Computed values

* H/Si(100)-(2×1) at 1 ML coverage (one H on each dimerized Si), gain peak (mostly the C-H stretch of CH2 bonded to C and N) in the infrared difference spectrum (after less before, reacting groups only, field normal to the surface, 20 cm-1 line width) of the step Si-H* + Hf(NEtMe)4 → Si-Hf(NEtMe)3* + HNEtMe, simulation cell of 1.2 nm²: r2SCAN+rVV10 (remark: not checked against measurements; this method's intensities are noisy on Si and Ge, and weak ones by twofold or more; the product may have lower forms) integrated absorption intensity A gained per cell, as for one IR line of equal height 52 km/mol
* α-cristobalite SiO₂(101) at a coverage of 4.9 NH₂ nm⁻², gain peak (mostly the scissor of NH2 bonded to Si) in the infrared difference spectrum (after less before, reacting groups only, field normal to the surface, 20 cm-1 line width) of the step N-H* + HfCl4 → N-HfCl3* + HCl, simulation cell of 1.6 nm²: r2SCAN+rVV10 (remark: not checked against measurements; one of several forms of this termination; the product may have lower forms) integrated absorption intensity A gained per cell, as for one IR line of equal height 46 km/mol